Y2Mn2CoGa (space group C2/m) was studied in r2SCAN, where its highest magnetic moment on any atom equals 3.59 μB, its μ_0M_s equals 0.75 T, its absolute DOS spin polarization at EF equals 18 % and its magnetic energy difference ΔE = E_other − EFM (lowest-energy other order) equals 8 meV per magnetic atom.
NiFeP(11-21) surface (space group P-62m, hexagonal) was studied in r2SCAN, where its surface formation energy equals 1.29 J/m^2.
GaCuFe(10-12) surface (space group P63/mmc, hexagonal) was studied in r2SCAN, where its surface formation energy equals 1.53 J/m^2.
CrCu2O5 (space group C2/m, monoclinic) was studied in r²SCAN+U, where its E_f equals -1.24 eV atom⁻¹.
Mn2GeTaSe6 (space group R-3m, rhombohedral) was studied in r²SCAN+rVV10 (remark: the magnetic order is undecided), where its total magnetic moment per atom equals 0.68 μB per atom.
Within r²SCAN+rVV10, Th2LaAs3Te (space group P212121, orthorhombic) is found to have an average volume per atom of 26.8 Å3/atom.
Within r2SCAN, MgVSiO4 (space group Pnma) is found to have a total magnetic moment per atom of 0.00 μB per atom.
TcMnO3 (space group R3c, rhombohedral) (transition: Néel) was studied in HSE06 fit to orders, Monte Carlo, where its Néel temperature from HSE06 energy mapping equals 365 K.
Ti2MoAl (space group Fm-3m) was studied in r2SCAN, where its total magnetic moment per atom equals 0.00 μB per atom.
TiGaAsO6 (space group P321, trigonal) was studied in r²SCAN+rVV10, where its theoretical smallest valence-to-conduction band separation at the same k-point equals 2.96 eV.
Bi2CdAu2Cs2 (space group C2/m, monoclinic) was studied in r²SCANh, where its average volume per atom equals 46.4 Å3/atom.
Within r2SCAN, ordered Cs0.5Li0.5Ge(311) surface (space group Fd-3m, cubic) (remark: may be polar) is found to have a surface formation energy of 0.40 J/m^2.
Within r²SCAN+rVV10, Bi3Ag3NiSc (space group Amm2, orthorhombic) is found to have a theoretical bandgap of 0.00 eV.
Within r²SCAN+rVV10, Cu3As2 (space group Cmcm, orthorhombic) is found to have an average volume per atom of 15.3 Å3/atom.
Within r2SCAN, GaMo3N5 (space group P1) is found to have an average volume per atom of 10.4 Å3/atom.
Within r2SCAN, PtPdNi4 (space group Amm2, orthorhombic) is found to have a total magnetic moment per atom of 0.67 μB per atom.